Computed values

Calculations on a free-standing (101) film of 8 cation layers cut from polar orthorhombic (Pca21) ZrO2 (polar axis c, with 1 H2O taken up on each face per 37 Å² cell) with LDA on r2SCAN+rVV10 geometries (remark: the same calculation in r2SCAN+rVV10 missed its lab check; includes the effect of the field from its faces' net charge; it may have no barrier to the lower form; only metastable) yield an energy change from the bare film (per H2O taken up, negative if favorable) of -2.138 eV.
Calculations on a freestanding HfO$_2$ membrane with (001) faces and 4 cation layers, derived from the polar oIII polymorph (Pca2_1) (bulk polarization along c, 1×2 supercell, transfer of 1 O²⁻ per 52 Å² cell to the positive termination from the negative one, polarity assigned as cleaved) with r2SCAN on r2SCAN+rVV10 geometries (remark: not checked against measurements; the film left that phase as it relaxed, and what it became depends on the search; rough, as the bare film leaves this phase) yield an energy change from the bare film (per pair of charges put on the faces, negative if favorable) of 0.599 eV.
With PBEsol on r2SCAN+rVV10 geometries, we obtain for a freestanding Hf$_{0.5}$Zr$_{0.5}$O$_2$ membrane with (001) faces and 6 cation layers, derived from the polar oIII polymorph (Pca2_1) (polar axis c, Hf and Zr in alternate planes, at +3% biaxial strain, with 1 × (OH⁻ added on the positive face and H⁺ added on the negative face) per 28 Å² cell) (remark: not checked against measurements; includes the effect of the field from its faces' net charge; rough, as the bare film leaves this phase) an energy change from the bare film (per pair of charges put on the faces, taking up H2O, negative if favorable) of -0.287 eV.